DFT results

Calculations on GdMn₃V₄O₁₂ (space group R3̄, No. 148) with DFT-HSE06 yield a calculated least direct gap of 1.56 eV. Calculations on FrGa(SO₄)₂ (space group P3̄, No. 147) with DFT-HSE06 yield a calculated least direct gap of 6.97 eV, a calculated band gap with spin-orbit coupling of 6.80 eV and a calculated least direct gap with spin-orbit coupling of 6.97 eV.